{"formula": "Ce2N2Te", "sg": "I4/mmm, no. 139", "xc": "r2SCAN", "average Bader volume of Ce [Å3]": 18.4, "average Bader volume of N [Å3]": 13.1, "average Bader volume of Te [Å3]": 39.3}
{"formula": "ScRhSb", "sg": "F-43m, no. 216", "xc": "r2SCAN", "theoretical band-gap energy (incl. SOC) [eV]": 0.00}